compound & system & method & remark & result \\
\hline
clean Ru(0001) & reaction HfCp2Cl2 → Hf(C5H5)2Cl* + Cl* (HfCp2Cl2 = dichlorobis(cyclopentadienyl)hafnium) at a full inhibitor layer of (dimethylamino)trimethylsilane (bound by SiMe3(NMe2) → SiC5H14N* + ½ H2; 1.9 per nm²), less one molecule per cell,, 1.57 nm² slab cell, gas phase at 10 Pa & transition-state theory on rev-vdW-DF2//r²SCAN+rVV10 & not checked against measurements; from a constrained structure, not a true saddle; with estimated vibrations & Arrhenius activation energy for reaction from the adsorbed state (250 °C) 0.55 eV; log10(k/s⁻¹) from the adsorbed state at 250 °C 7.8; log10(k_−1/s⁻¹) for the reverse step at 250 °C 7.7; log10(r_fwd / s⁻¹) per site at 250 °C, reverse reaction neglected 4.1 \\
clean W(110) & reaction MoCl5 → MoCl4* + Cl* at a full inhibitor layer of butanethiol (bound by BuSH → C4H9* + S* + ½ H2; 2.7 per nm²), less one molecule per cell,, 1.48 nm² slab cell, gas phase at 10 Pa & transition-state theory on r²SCAN+rVV10 & not checked against measurements; an unconfirmed saddle; with estimated vibrations & Arrhenius activation energy for reaction from the adsorbed state (400 °C) 0.73 eV; log10 A (s⁻¹), reaction from the adsorbed state, 400 °C 13.2; log10(k/s⁻¹) from the adsorbed state at 400 °C 7.7; log10(k_−1/s⁻¹) for the reverse step at 400 °C 7.1; log10(r_fwd / s⁻¹) per site at 400 °C, reverse reaction neglected 4.1 \\
a-SiO2 with a surface OH coverage of 4.1 per nm² & reaction O-H* + AlCl3 → O-AlCl2* + HCl at a full inhibitor layer of (dimethylamino)trimethylsilane (bound by SiMe3(NMe2) + H* → SiC3H9* + C2H7N; 2.8 per nm²), less one molecule per cell,, 1.45 nm² slab cell, gas phase at 10 Pa & transition-state theory on optB88-vdW//r²SCAN+rVV10 & not checked against measurements; one patch of a glass that a learned potential made; the slab has a lower form; with estimated vibrations & Arrhenius activation energy for reaction from the adsorbed state (250 °C) 0.64 eV; log10(k/s⁻¹) from the adsorbed state at 250 °C 6.9; log10(k_−1/s⁻¹) for the reverse step at 250 °C 7.4; Arrhenius activation energy for product desorption into the gas phase at 250 °C 0.38 eV; log10 of the desorption rate constant of the gaseous product in s⁻¹ at 250 °C 12.0; log10 γ (γ = reaction probability per collision) at 250 °C 0.0 \\
clean Mo(110) & reaction Hhfac → C5HF6O2* + H* (by C-H scission; Hhfac = hexafluoroacetylacetone (enol)), 1.12 nm² slab cell, gas phase at 10 Pa & transition-state theory on r²SCAN+rVV10 & this method missed its lab check on sticking probabilities & Arrhenius activation energy for reaction from the adsorbed state (250 °C) 0.58 eV; log10 A (s⁻¹), reaction from the adsorbed state, 250 °C 13.5; log10(k/s⁻¹) from the adsorbed state at 250 °C 7.9; log10(k_−1/s⁻¹) for the reverse step at 250 °C 3.9; log10 γ (γ = reaction probability per collision) at 250 °C 0.0 \\
amorphous Si3N4 with surface densities of 4.3 NH2 and 4.3 NH per nm² & reaction N-H* + ZrCl4 → N-ZrCl3* + HCl, 1.16 nm² slab cell, gas phase at 10 Pa & transition-state theory on r²SCAN+rVV10 & this method missed its lab check on sticking probabilities; an unconfirmed saddle; its edge-sharing tetrahedra may be unusually reactive; one patch of a glass that a learned potential made; the slab has a lower form; with estimated vibrations & Arrhenius activation energy for reaction from the adsorbed state (250 °C) 1.13 eV; log10 A (s⁻¹), reaction from the adsorbed state, 250 °C 12.6; log10(k/s⁻¹) from the adsorbed state at 250 °C 1.7; log10(k_−1/s⁻¹) for the reverse step at 250 °C 10.7; log10 γ (γ = reaction probability per collision) at 250 °C 0.0 \\
hydroxylated m-ZrO2(-111) with 4.5 × 10¹⁴ bridging OH/cm² & reaction O-H* + MoCl5 → O-MoCl4* + HCl at a full inhibitor layer of acetic acid (bound by AcOH + OH* → C2H3O2* + H2O; 4.5 per nm²), less one molecule per cell,, 1.33 nm² slab cell, gas phase at 10 Pa & transition-state theory on rev-vdW-DF2//r²SCAN+rVV10 & not checked against measurements; an unconfirmed saddle; with estimated vibrations & Arrhenius activation energy for reaction from the adsorbed state (400 °C) 0.74 eV; log10(k/s⁻¹) from the adsorbed state at 400 °C 8.1; log10(k_−1/s⁻¹) for the reverse step at 400 °C 5.8; log10 γ (γ = reaction probability per collision) at 400 °C -4.4 \\
bare Cu(111) & reaction Hf(NMe2)4 → C8H23HfN4* + H* (by C-H scission; Hf(NMe2)4 = tetrakis(dimethylamido)hafnium) at a full inhibitor layer of pivalic acid (bound by tBuCOOH → C5H9O2* + ½ H2; 3.4 per nm²), less one molecule per cell,, 1.48 nm² cell, gas at 10 Pa & transition-state theory on r²SCAN+rVV10 & not checked against measurements; the inhibitors move aside, over an unknown barrier; with estimated vibrations & Arrhenius activation energy for reaction from the adsorbed state (250 °C) 1.54 eV; log10 A (s⁻¹), reaction from the adsorbed state, 250 °C 13.1; log10(k/s⁻¹) from the adsorbed state at 250 °C -1.8; log10 γ (γ = reaction probability per collision) at 250 °C -7.5 \\
a-Al2O3 with a surface OH coverage of 7.2 per nm² & reaction [CH3S]* + Mo(CO)6 → [CH3S]Mo(CO)5* + CO at a full inhibitor layer of methanethiol (bound by MeSH + OH* → CH3S* + H2O; 4.5 per nm²), less one molecule per cell,, 1.11 nm² slab cell, gas phase at 10 Pa & transition-state theory on rev-vdW-DF2//r²SCAN+rVV10 & not checked against measurements; an unconfirmed saddle; one patch of a glass that a learned potential made; the slab has a lower form; with estimated vibrations & Arrhenius activation energy for reaction from the adsorbed state (250 °C) 1.06 eV; log10(k/s⁻¹) from the adsorbed state at 250 °C 1.9; log10(k_−1/s⁻¹) for the reverse step at 250 °C 6.8; log10 γ (γ = reaction probability per collision) at 250 °C -10.3 \\
a-Ta2O5 with a surface OH coverage of 4.7 per nm² & reaction O-H* + HfCl4 → O-HfCl3* + HCl at a full inhibitor layer of aniline (bound by aniline + OH* → C6H6N* + H2O; 3.9 per nm²), less one molecule per cell,, 1.27 nm² slab cell, gas phase at 10 Pa & transition-state theory on HSE06-D3(BJ)//r²SCAN+rVV10 & not checked against measurements; one patch of a glass that a learned potential made; the slab has a lower form; with estimated vibrations & Arrhenius activation energy for reaction from the adsorbed state (250 °C) 0.93 eV; log10(k/s⁻¹) from the adsorbed state at 250 °C 4.2; log10(k_−1/s⁻¹) for the reverse step at 250 °C 8.1; log10 γ (γ = reaction probability per collision) at 250 °C -1.5 \\
native oxide of molybdenum, modeled as amorphous MoO3 with 4.1 OH per nm² & reaction [C4H9O3P]H* + HfCl4 → [C4H9O3P]HfCl3* + HCl at a full inhibitor layer of butylphosphonic acid (bound by BuPO3H2 + OH* → PC4H10O3* + H2O; 3.4 per nm²), 1.46 nm² slab cell, gas phase at 10 Pa & transition-state theory on r²SCAN+rVV10 & not checked against measurements; a structure isn't fully relaxed; from a constrained structure, not a true saddle; one patch of a glass that a learned potential made; with estimated vibrations & Arrhenius activation energy for reaction from the adsorbed state (250 °C) 0.42 eV; log10 A (s⁻¹), reaction from the adsorbed state, 250 °C 13.1; log10(k/s⁻¹) from the adsorbed state at 250 °C 9.0 \\
a-HfO2 with a surface OH coverage of 6.7 per nm² & reaction [C2H5O]* + Hf(NMe2)4 → NMe2* + [C2H5O]Hf(NMe2)3 (Hf(NMe2)4 = tetrakis(dimethylamido)hafnium) at a full inhibitor layer of ethanol (bound by EtOH + OH* → C2H5O* + H2O; 5.9 per nm²), 1.19 nm² slab cell, gas phase at 10 Pa & transition-state theory on HSE06-D3(BJ)//r²SCAN+rVV10 & not checked against measurements; from a constrained structure, not a true saddle; one patch of a glass that a learned potential made; with estimated vibrations & Arrhenius activation energy for reaction from the adsorbed state (250 °C) 2.77 eV; log10(k/s⁻¹) from the adsorbed state at 250 °C -19.2; log10(k_−1/s⁻¹) for the reverse step at 250 °C -7.2; log10 γ (γ = reaction probability per collision) at 250 °C -30.5 \\
bare TiN(100) & reaction [C4H9O3P]H* + Ru(EtCp)(dmpd) → [C4H9O3P]Ru(EtCp)* + Hdmpd (Ru(EtCp)(dmpd) = (2,4-dimethylpentadienyl)(ethylcyclopentadienyl)ruthenium) at a full inhibitor layer of butylphosphonic acid (bound by BuPO3H2 → PC4H10O3* + ½ H2; 5.6 per nm²), less one molecule per cell,, 1.78 nm² cell, gas at 10 Pa & transition-state theory on rev-vdW-DF2//r²SCAN+rVV10 & not checked against measurements; from a constrained structure, not a true saddle; with estimated vibrations & Arrhenius activation energy for reaction from the adsorbed state (250 °C) 4.54 eV; log10(k/s⁻¹) from the adsorbed state at 250 °C -30.2; log10 γ (γ = reaction probability per collision) at 250 °C -44.3 \\
Si(100)-(2×1):H with one H per dimer atom & reaction Si-H* + Si(nPr)(OMe)3 → Si-OMe* + SiH(nPr)(OMe)2 (Si(nPr)(OMe)3 = trimethoxy(propyl)silane), 1.18 nm² slab cell, gas phase at 10 Pa & transition-state theory on ωB97M-V//r²SCAN+rVV10 & r2SCAN+rVV10 missed its lab check on sticking probabilities & Arrhenius activation energy for reaction from the adsorbed state (250 °C) 1.36 eV; log10(k/s⁻¹) from the adsorbed state at 250 °C -3.5; log10(k_−1/s⁻¹) for the reverse step at 250 °C 0.8; log10 γ (γ = reaction probability per collision) at 250 °C -16.6 \\
a-Si2N2O with mixed termination (1.7 NH2 + 3.4 OH + 3.4 NH per nm²) & reaction O-H* + Ru(tmm)(CO)3 → O-Ru(CO)3(tmm·H)* (Ru(tmm)(CO)3 = tricarbonyl(trimethylenemethane)ruthenium), 1.18 nm² slab cell, gas phase at 10 Pa & transition-state theory on rev-vdW-DF2//r²SCAN+rVV10 & this method missed its lab check on sticking probabilities; its edge-sharing tetrahedra may be unusually reactive; one patch of a glass that a learned potential made; the slab has a lower form & Arrhenius activation energy for reaction from the adsorbed state (250 °C) 1.00 eV; log10(k/s⁻¹) from the adsorbed state at 250 °C 2.9; log10(k_−1/s⁻¹) for the reverse step at 250 °C 6.3; log10(r_fwd / s⁻¹) per site at 250 °C, reverse reaction neglected -5.1 \\
clean Co(0001) & reaction [C2H5O]* + MoO2Cl2 → Cl* + [C2H5O]MoO2Cl* at a full inhibitor layer of ethanol (bound by EtOH → C2H5O* + ½ H2; 5.4 per nm²), less one molecule per cell,, 1.47 nm² slab cell, gas phase at 10 Pa & transition-state theory on rev-vdW-DF2//r²SCAN+rVV10 & not checked against measurements; a lower path may exist; from a constrained structure, not a true saddle; the reference layer relaxed to a lower form; the top may be a constrained point on the way into the layer; with estimated vibrations & Arrhenius activation energy for reaction from the adsorbed state (400 °C) 1.81 eV; log10(k/s⁻¹) from the adsorbed state at 400 °C 0.0; log10(k_−1/s⁻¹) for the reverse step at 400 °C -3.9; log10 γ (γ = reaction probability per collision) at 400 °C -3.9 \\
amorphous WO3, OH coverage 4.1 nm⁻² (native WOx model) & reaction O-H* + MoO2Cl2 → O-MoO2Cl* + HCl at a full inhibitor layer of ethanol (bound by EtOH + OH* → C2H5O* + H2O; 3.4 per nm²), less one molecule per cell,, 1.46 nm² slab cell, gas phase at 10 Pa & transition-state theory on optB88-vdW//r²SCAN+rVV10 & not checked against measurements; from a constrained structure, not a true saddle; one patch of a glass that a learned potential made; with estimated vibrations & Arrhenius activation energy for reaction from the adsorbed state (400 °C) 0.66 eV; log10(k/s⁻¹) from the adsorbed state at 400 °C 8.3; log10(k_−1/s⁻¹) for the reverse step at 400 °C 9.3; log10 γ (γ = reaction probability per collision) at 400 °C -4.1 \\
bare C54-phase TiSi2(001) & reaction MoCp2H2 → MoH(C5H5)2* + H* (MoCp2H2 = bis(cyclopentadienyl)dihydridomolybdenum), 1.57 nm² slab cell, gas phase at 10 Pa & transition-state theory on optB88-vdW//r²SCAN+rVV10 & r2SCAN+rVV10 missed its lab check on sticking probabilities; a higher saddle may lie on the way; the adsorbed molecule has a nearly broken bond; the slab has a lower form & Arrhenius activation energy for reaction from the adsorbed state (250 °C) 0.29 eV; log10(k/s⁻¹) from the adsorbed state at 250 °C 10.8 \\
bare Pt(111) & reaction MoO2Cl2 → MoO2Cl* + Cl* at a full inhibitor layer of 3-hexyne (bound by hexyne → C6H9* + ½ H2; 3.0 per nm²), 1.67 nm² cell, gas at 10 Pa & transition-state theory on r²SCAN+rVV10 & not checked against measurements; an unconfirmed saddle; with estimated vibrations & Arrhenius activation energy for reaction from the adsorbed state (400 °C) 2.08 eV; log10 A (s⁻¹), reaction from the adsorbed state, 400 °C 12.3; log10(k/s⁻¹) from the adsorbed state at 400 °C -3.3; log10(k_−1/s⁻¹) for the reverse step at 400 °C 9.3; log10(r_fwd / s⁻¹) per site at 400 °C, reverse reaction neglected -11.2 \\
a-InGaZnO4 with a surface OH coverage of 6.9 per nm² & reaction aniline → NHPh* + H* (by N-H scission), 1.16 nm² slab cell, gas phase at 10 Pa & transition-state theory on HSE06-D3(BJ)//r²SCAN+rVV10 & r2SCAN+rVV10 missed its lab check on sticking probabilities; one patch of a glass that a learned potential made; the slab has a lower form; with estimated vibrations & Arrhenius activation energy for reaction from the adsorbed state (250 °C) 0.52 eV; log10(k/s⁻¹) from the adsorbed state at 250 °C 8.3; log10(k_−1/s⁻¹) for the reverse step at 250 °C 6.8; log10(r_fwd / s⁻¹) per site at 250 °C, reverse reaction neglected 4.2 \\